First-principles data

K-phase YSiO2N (space group C2/c, No. 15), hydrogen interstitial (H_i)
functional: r2SCAN with HSE06 band edges
remark: By its imaginary polar vibration the perfect crystal would distort at 0 K, and these numbers are for the undistorted form
transition level above valence band (+1/-1): 3.72 eV
transition level below conduction band (+1/-1): 2.05 eV

scheelite-type VScO4 (space group I41/a, No. 88), nitrogen incorporated on the oxygen sublattice (N_O)
functional: r2SCAN with HSE06 band edges
remark: further charges may be stable
emission width at 300 K (electron capture at charge 0): 0.64 eV

DyKS2 (space group R-3m, No. 166), vacant dysprosium site (Va_Dy), in the growth that favours it most
functional: r2SCAN+rVV10 with HSE06 band edges
remark: further charges may be stable
formation energy with Fermi level at valence band top (charge +3): 1.76 eV
formation energy with Fermi level at valence band top (charge +2): 2.17 eV
formation energy with Fermi level at valence band top (charge +1): 2.48 eV
formation energy with Fermi level at valence band top (charge 0): 3.90 eV
formation energy with Fermi level at valence band top (charge -1): 4.82 eV
formation energy with Fermi level at valence band top (charge -2): 5.87 eV

Rh5TiMg2B2 (1 1 0) (space group P4/mbm, No. 127), terminated by a half layer of Ti, with MgRh2 beneath
functional: r²SCAN
surface energy: 2.33 J/m²

Sn2H3CPO3Cl2 (0 0 1) (space group P-1, No. 2), Sn-terminated, with Cl beneath
functional: r2SCAN+rVV10
outer atoms move out from slab middle (Sn): -0.07 Å

KBOF2 (space group P21/c, No. 14), silicon incorporated on the boron sublattice (Si_B), site 4e at 0.35 0.23 0.87, in the growth that favours it most
functional: r2SCAN with HSE06 band edges
formation energy with Fermi level at valence band top (charge +1): -3.27 eV
formation energy with Fermi level at valence band top (charge 0): 2.59 eV
formation energy with Fermi level at valence band top (charge -1): 8.15 eV

BeO, migration of the hydrogen interstitial, wurtzite, 1+ charge state
functional: r²SCAN
remark: this method missed its lab check
migration barrier (within the (0 0 1) plane): 0.72 eV

ZrHfO4 (space group Pc, No. 7), titanium–yttrium defect pair (Ti_Hf–Y_Zr), an ordered alloy
functional: HSE
binding energy (positive if they attract) (Fermi level at mid-gap): 0.14 eV
binding energy (positive if they attract) (Fermi level at the conduction band's bottom): -0.27 eV
binding energy (positive if they attract) (between neutral defects): 0.26 eV

InNi2Tm4Ge4 (1 0 0) (space group C2/m, No. 12), terminated by a half layer of In, with Ge beneath
functional: r²SCAN
tensile surface stress averaged over directions: 1.2 N/m

Rh3Si4 (space group Pnma), (001) surface, ending in Si over Rh (out of RhSi), half a plane of Rh, Si, Si, Si (out of RhSi), Rh and Si
functional: r²SCAN
work function: 4.57 eV

Al2Mg2S5 (space group P-3m1, No. 164), vacant aluminum site (Va_Al), in the growth that favours it most
functional: r2SCAN+rVV10 with HSE06 band edges
remark: further charges may be stable
formation energy with Fermi level in mid gap: 1.29 eV

InSc3S6 (space group R3, No. 146), indium on the sulfur site (In_S), site 9b at 0.01 0.31 0.1
functional: r2SCAN with HSE06 band edges
remark: further charges may be stable
unpaired electrons (charge +3): 0.00
unpaired electrons (charge +2): 1
unpaired electrons (charge +1): 0.00

RhY2Si3 (0001) (space group P63/mmc, No. 194), Rh-terminated, with 6 Si beneath and, on the other side, terminated by 4 Y, with Rh beneath
functional: r²SCAN
mean surface energy: 1.88 J/m²
mean tensile surface stress averaged over directions: 1.2 N/m

GaCo2Y6 (1 0 0) (space group Immm, No. 71), Y-terminated, with Y and Y2Co2Ga beneath
functional: r²SCAN
surface energy: 1.07 J/m²

MgMoN2 (space group P63/mmc), N on Mo's site
functional: r2SCAN with HSE06 band edges
unpaired electrons (charge 0): 1
unpaired electrons (charge -1): 0.00
unpaired electrons (charge -2): 1

Ga2Ag2Te3Se (space group C2, No. 5), vacant tellurium site (Va_Te), site 2a at 0 0.71 0
functional: r2SCAN+rVV10 with HSE06 band edges
remark: further charges may be stable
emission width at 300 K (hole capture at charge -2): 0.18 eV

SnSrO3 (space group Imma, No. 74), native oxygen interstitial (O_i), in the growth that favours it most
functional: r2SCAN with HSE06 band edges
remark: further charges may be stable; The perfect crystal gains by a distortion that a defect or a carrier set off in another calculation, so it is probably unstable at 0 K, and these numbers are for the undistorted form
formation energy with Fermi level at valence band top (charge +1): 1.91 eV
formation energy with Fermi level at valence band top (charge 0): 2.96 eV
formation energy with Fermi level at valence band top (charge -1): 5.88 eV
formation energy with Fermi level at valence band top (charge -2): 8.50 eV

NbBaF7 (0 1 0) (space group P21/m, No. 11), F-terminated, with F and BaNbF3 beneath
functional: r²SCAN
outer atoms move out from slab middle (F): 0.07 Å

Ga2PdTm (1 1 0) (space group Cmcm, No. 63), Tm-terminated, with Pd beneath
functional: r²SCAN
surface energy: 1.57 J/m²

VLaOSe2 (space group C2/m, No. 12)
functional: r²SCAN
remark: One compound that might be among its lowest competing phases, La13V7O15Se16 (space group Cmc2_1, with 102 atoms in its primitive cell), went uncalculated, so the energy above the hull may be too low
energy above hull: 4 meV/atom

ZnGd2O4 (3 1 1) (space group C2/m, No. 12), terminated by a half layer of Gd2ZnO, with a half layer of O, a half layer of O, a half layer of Gd2ZnO and Gd2ZnO beneath
functional: r²SCAN
outer atoms move out from slab middle (Zn): -0.38 Å
outer atoms move out from slab middle (O): -0.18 Å
outer atoms move out from slab middle (Gd): -0.28 Å

TaLiO3 (space group R3c, No. 161), migration of the lanthanum interstitial, rhombohedral, 3+ charge state
functional: r²SCAN
migration barrier (within the (0 0 1) plane): 4.92 eV
upper bound on the migration barrier (in all three dimensions): 4.97 eV

Ag2VO(P2O7) (space group P21/c), (011) surface, ending in half a plane of O over half a plane of O and Ag2O, from the bulk band edges
functional: r2SCAN+U
ionization potential: 6.30 eV

Fe0.75Cu2.25Sn (space group P63/mmc, No. 194), statistically disordered mixed crystal
functional: r²SCAN
mean sizes of spin moments in atomic spheres (Fe): 2.82 μB